Simulation summary

* Pt3Au (space group Pmmm), (110) surface, 4.6 Å film: DFT-HSE06 calculated bandgap 0.00 eV
* TmCo2Ge2 (space group No. 139): SOGGA calculated bandgap 0.00 eV
* CdZn2O3 (space group No. 9): DFT-HSE06 calculated bandgap 1.73 eV
* Pt5Ag6 (001) surface (space group No. 12), 13.3 Å film: DFT-HSE06 calculated bandgap 0.00 eV
* Co3NiCu3 (11-20) surface (space group No. 160), 4.9 Å film: DFT-r2SCAN calculated bandgap 0.00 eV
* NbW2 (100) surface (space group No. 65), 9.5 Å film: r2SCAN+SOC calculated bandgap 0.00 eV
* CsBi2F7 (space group Cmmm): HISS calculated bandgap 5.43 eV
* K2CaSn2S4 (100) surface (space group No. 12), 19.5 Å film: TM calculated bandgap 1.20 eV
* YAgCuIn (space group No. 216): WC calculated bandgap 0.00 eV
* Cu2CdSiS2Te2 (space group No. 42): M08-SO calculated bandgap 3.09 eV
* Li6Ac2As3P (space group Cm): DFT-HSE06 calculated bandgap 1.13 eV
* PdHg (space group P213): v2-sregTM calculated bandgap 0.00 eV
* Ni3AuPb6 (space group No. 12): DFT-HSE06 calculated bandgap 0.00 eV
* KLiAg2I4 (space group No. 23): r2SCAN+rVV10 calculated bandgap 1.74 eV
* Mn2Ni4Zn3 (space group C2/m), (110) surface, 9.9 Å film: HSEsol calculated bandgap 0.00 eV
* ThN, (001) thin film, about 13 Å thick: HISS calculated bandgap 0.00 eV
* Ba2HfO4 (space group No. 139): DFT-HSE06 calculated bandgap 4.89 eV
* TaV5C4, (100) thin film, about 12 Å thick (on the ordered crystal's own axes), with W for the outermost V: MS0 calculated bandgap 0.00 eV
* ZrCu2Si2 (100) surface (space group No. 139), 9.3 Å film: DFT-HSE06 calculated bandgap 0.00 eV
* Sr2HfS4 (100) surface (space group No. 55), 14.6 Å film: HSE12s+SOC calculated bandgap 2.50 eV
* Au2Sn2Sb (010) surface (space group No. 36), 6.3 Å film: DFT-HSE06 calculated bandgap 0.00 eV
* Y3LaO6 (space group No. 148): DFT-HSE06 calculated bandgap 5.12 eV
* C2N2H5Cl (space group No. 36), 2D sheet, 2 layers: HISS calculated bandgap 6.45 eV
* CrNi2 (space group I4/mmm), (001) surface, 16.0 Å film: r2SCAN+rVV10 calculated bandgap 0.00 eV
* BaPt2Zn4, (100) film, about 8 Å thick (on the ordered crystal's own axes), with Ga for the outermost Zn: DFT (LDA) calculated bandgap 0.00 eV
* Sn2S2SeTe (space group Pm): PBEsol+D3(BJ) calculated bandgap 0.00 eV
* BaAuZn2Si (100) surface (space group No. 107), 4.4 Å film: DFT (LDA) calculated bandgap 0.00 eV
* PbBi2Po4 (space group No. 166): r2SCAN+rVV10+SOC calculated bandgap 0.00 eV
* LuVO3 perovskite (001) surface, 5.1 Å film: DFT-HSE06 calculated bandgap 2.48 eV
* SrNiIn4 (110) surface (space group No. 63), 12.9 Å film: DFT-HSE06 calculated bandgap 0.00 eV
* Ca2Zn3 (100) surface (space group No. 71), 4.4 Å film: DFT-HSE06 calculated bandgap 0.00 eV
* CrRu2Be (space group No. 225): DFT-HSE06 calculated bandgap 0.00 eV